Simulation summary

formula & symmetry & case & method & remark & result \\
\hline
Sc6Te2Se & C2/m & (310) surface, ending in Te over Sc & r²SCAN & - & change in distance of the outermost Te atoms from the slab midplane on relaxation 0.10 angstrom \\
cubic Au1 H3 Ti3 & Pm-3n & (110) surface plane, half a plane of Au termination above TiH & r²SCAN & - & change in distance of the outermost Au atoms from the slab midplane on relaxation -0.29 angstrom \\
monoclinic Cu3 La4 Mo1 O12 & P2$_{1}$/m & (001) surface plane, O termination above La$_{2}$MoO$_{5}$ & r²SCAN & - & change in distance of the outermost O atoms from the slab midplane on relaxation 0.01 angstrom \\
triclinic BaSb$_{2}$F$_{12}$ (barium hexafluoroantimonate) & P-1 & (1-11) surface plane, F termination above F and F & r2SCAN+rVV10 & - & change in distance of the outermost F atoms from the slab midplane on relaxation 0.13 angstrom \\
SrSbF5 & Pbcm & (011) surface, ending in F over 2 F & r²SCAN & - & change in distance of the outermost F atoms from the slab midplane on relaxation 0.14 angstrom \\
orthorhombic Al2 Ho1 Ni1 & Cmcm & (100) surface plane, Al2 Ho1 Ni1 termination above Al2 Ho1 Ni1 & r²SCAN & - & change in distance of the outermost Ho atoms from the slab midplane on relaxation -0.05 angstrom; change in distance of the outermost Ni atoms from the slab midplane on relaxation -0.07 angstrom; change in distance of the outermost Al atoms from the slab midplane on relaxation 0.02 angstrom \\
hexagonal BN (boron nitride) & P6$_{3}$/mmc & (0001) surface plane, BN termination above BN & r2SCAN+rVV10 & - & change in distance of the outermost B atoms from the slab midplane on relaxation 0.00 angstrom; change in distance of the outermost N atoms from the slab midplane on relaxation 0.00 angstrom \\
CrSb2 & Pnnm & (010) surface, ending in half a plane of Cr over Sb & r²SCAN & - & change in distance of the outermost Cr atoms from the slab midplane on relaxation -1.57 angstrom \\
orthorhombic O6 Pt3 Zn1 & Cmmm & (001) surface plane, half a plane of Pt$_{2}$O$_{2}$ termination above ZnPtO$_{4}$ & r²SCAN & - & change in distance of the outermost Pt atoms from the slab midplane on relaxation -0.40 angstrom; change in distance of the outermost O atoms from the slab midplane on relaxation 0.28 angstrom \\
triclinic Zn$_{2}$V$_{2}$O$_{7}$ (zinc pyrovanadate) & P-1 & (01-1) surface plane, O termination above 2 O & r²SCAN & - & change in distance of the outermost O atoms from the slab midplane on relaxation -0.22 angstrom \\
orthorhombic Al1 Au1 La1 & Pnma & (100) surface plane, La termination above Al & r²SCAN & - & change in distance of the outermost La atoms from the slab midplane on relaxation -0.25 angstrom \\
hexagonal Ge3 La2 Zn6 & P-62m & (10-10) surface plane, Ge termination above La & r²SCAN & - & change in distance of the outermost Ge atoms from the slab midplane on relaxation 0.05 angstrom \\
hexagonal Ga1 O1 Sb1 Sr1 & P6$_{3}$mc & (10-10) surface plane, half a plane of Ga$_{2}$O$_{2}$ termination above SrSb & r²SCAN & - & change in distance of the outermost Ga atoms from the slab midplane on relaxation -0.63 angstrom; change in distance of the outermost O atoms from the slab midplane on relaxation -0.61 angstrom \\
orthorhombic LaSi (lanthanum monosilicide) & Cmcm & (010) surface plane, La termination above 2 Si & r²SCAN & - & change in distance of the outermost La atoms from the slab midplane on relaxation -0.31 angstrom \\
rhombohedral As2 Cd1 Sn2 & R-3m & (01-12) surface plane, Sn termination above As & r2SCAN+rVV10 & - & change in distance of the outermost Sn atoms from the slab midplane on relaxation -0.17 angstrom \\
calciborite (calcium metaborate) & Pccn & (100) surface plane, CaO (out of CaO$_{3}$) termination above B, 2 O (out of CaO$_{3}$), B$_{2}$O$_{2}$ and CaO$_{3}$ & r²SCAN & The electron affinity lies outside the usual range, so it may be wrong & change in distance of the outermost O atoms from the slab midplane on relaxation 0.03 angstrom; change in distance of the outermost Ca atoms from the slab midplane on relaxation -0.24 angstrom \\
orthorhombic Ca1 Ir1 Sn2 & Cmcm & (010) surface plane, Ca termination above 2 Sn & r²SCAN & - & change in distance of the outermost Ca atoms from the slab midplane on relaxation -0.20 angstrom \\
tetragonal MnGa$_{2}$Se$_{4}$ (manganese selenogallate) & P-42m & (101) surface plane, half a plane of GaSe$_{2}$ termination above Se & r2SCAN+rVV10 & - & change in distance of the outermost Ga atoms from the slab midplane on relaxation -0.46 angstrom \\
rhombohedral As1 La1 O1 Zn1 & R-3m & (10-14) surface plane, ZnO termination above LaAs & r²SCAN & - & change in distance of the outermost O atoms from the slab midplane on relaxation -0.31 angstrom; change in distance of the outermost Zn atoms from the slab midplane on relaxation -0.52 angstrom \\
hexagonal Ni2 Sb1 Te2 & P6$_{3}$/mmc & (0001) surface plane, Te termination above Ni & r2SCAN+rVV10 & - & change in distance of the outermost Te atoms from the slab midplane on relaxation 0.02 angstrom \\
rutile ZnF2 & P42/mnm & (100) surface, ending in F over Zn & r²SCAN & - & change in distance of the outermost F atoms from the slab midplane on relaxation 0.08 angstrom \\
β-anhydrous magnesium sulfate & - & (100) surface plane, half a plane of Mg termination above 3 O & r²SCAN & - & change in distance of the outermost Mg atoms from the slab midplane on relaxation -1.08 angstrom \\
Fe7Co & R-3m & (10-11) surface, ending in half a plane of Fe over Fe, Fe, Fe and Co & r²SCAN & - & change in distance of the outermost Fe atoms from the slab midplane on relaxation -0.09 angstrom \\
orthorhombic Ba1 Bi2 O5 & Cmcm & (010) surface plane, 2 O termination above Ba & r²SCAN & - & change in distance of the outermost O atoms from the slab midplane on relaxation -0.12 angstrom \\